Computed values

r2SCAN run on Mg2NbRh3 (P-3m1) finished: lightness (L*) = 77, CIELAB a* = 0.00, b* = -1, chroma (C*ab) = 1
r²SCAN+U shifted to the HSE06 gap run on monoclinic RbIn2MoF8 (C2/m) finished: long-wavelength limit of the optical refractive index n∞ = 1.70, optical dielectric constant = 2.90, index of refraction n for 589 nm light = 1.81, long-wavelength birefringence = 0.266, refractive-index anisotropy at 589 nm = 0.478, direct absorption onset at α = 1 μm⁻¹ = 2.53 eV
r2SCAN run on SrSiF6 (R-3m) finished: average electron effective mass = 0.52 m_e
r2SCAN run on hexagonal Fe7Ge4 (P-6m2) finished: fractional change in magnetic moment per fractional change in volume = 0.79, inverse volume compressibility = 138 GPa
r²SCAN+rVV10 run on rhombohedral Cs2TlInI6 (R-3) finished: mean Cs Bader volume = 43.9 Å3, mean Tl Bader volume = 30.9 Å3, mean In Bader volume = 17.6 Å3, mean I Bader volume = 53.3 Å3
r²SCAN+rVV10 run on orthorhombic Al2SnSe4 (Cccm) finished: me* (DOS) = 0.93 m_e, effective DOS Nc (T = 300 K) = 2.2e+19 cm^-3, energy separation to the next conduction band = 0.10 eV, mh* = 0.57 m_e, mdh* = 0.90 m_e, effective DOS Nv (T = 300 K) = 2.2e+19 cm^-3
r2SCAN run on tetragonal Ti8CuAg3 (P4/mmm) finished: shear modulus G = 52.5 GPa, modulus of elasticity = 138 GPa, transverse contraction ratio = 0.31, ρ = 6.42 g/cm³, inverse volume compressibility = 124 GPa, universal anisotropy index A^U = 1.8
r2SCAN run on orthorhombic Y2Cu3Zn4 (Fmmm) finished: mean net atomic charge of Y from Bader analysis = 1.59 e, mean net atomic charge of Cu from Bader analysis = -0.54 e, mean net atomic charge of Zn from Bader analysis = -0.39 e
r2SCAN run on cubic Ir2CuGa (Fm-3m) finished: interband ε2 at 3 eV = 13, interband ε2 at 5 eV = 7.0
r²SCAN+rVV10 run on monoclinic Bi3Te2Se2 (C2/m) finished: nearest-neighbour bond length d(Bi–Se) = 2.93 angstrom, nearest-neighbour bond length d(Bi–Te) = 3.03 angstrom
r²SCAN+rVV10 run on monoclinic AuIn6Bi2 (P2/m) finished: D(EF) = 0.36 per eV per atom
HSE06 run on AgCuS4 (P2/c) finished: computed minimum vertical gap between the valence and conduction bands = 0.83 eV, computed SOC-corrected band gap = 0.31 eV, computed lowest direct energy gap with spin–orbit effects = 0.83 eV
r2SCAN run on Gd3ZnO (Pm-3m) finished: volume per atom = 22 Å^3/atom
r2SCAN run on Cu2GeSe3 (Cmc21) finished: inverse volume compressibility = 66.8 GPa
r2SCAN run on orthorhombic Co2Ge (Pnma) finished: maximum ρλ over the transport axes = 21.5 ×10⁻¹⁶ Ω m², transport spin polarization Pt = 42 %
r2SCAN run on LiSr4B3N6 (Im-3m) finished: highest N NQR frequency = 0.217 MHz
r2SCAN run on cubic Sr3Cu4Sn4 (I-43m) finished: real part of the relative permittivity at 633 nm = -4.6, imaginary part of the dielectric function at 633 nm = 17
r2SCAN run on tetragonal ScIr2Si2 (P4/nmm) finished: mean Sc Bader volume = 11.2 Å3, mean Ir Bader volume = 24.4 Å3, mean Si Bader volume = 9.5 Å3
r2SCAN run on monoclinic La5Ag2 (C2/c) finished: mean net atomic charge of La from Bader analysis = 0.75 e, mean net atomic charge of Ag from Bader analysis = -1.86 e
r2SCAN run on scheelite-type KReO4 finished: mean K Bader volume = 19.5 Å3, mean Re Bader volume = 11.1 Å3, mean O Bader volume = 17.7 Å3
r²SCAN+U run on rhombohedral CaFe2Sb2(PO4)6 (R-3) finished: shear modulus G = 53.4 GPa, modulus of elasticity = 129 GPa, transverse contraction ratio = 0.21, ρ = 3.61 g/cm³, inverse volume compressibility = 70.0 GPa, universal anisotropy index A^U = 0.48
r2SCAN run on orthorhombic Ca2C3 (Fdd2) finished: mean net atomic charge of Ca from Bader analysis = 1.43 e, mean net atomic charge of C from Bader analysis = -0.96 e
r2SCAN run on In4Ga4Sn (I4/mmm) finished: volume per atom = 23 Å^3/atom
r2SCAN run on tetragonal K3NpO2F5 (I41/amd) finished: nearest-neighbour bond length d(Np–O) = 1.80 angstrom, nearest-neighbour bond length d(Np–F) = 2.23 angstrom, nearest-neighbour bond length d(K–F) = 2.49 angstrom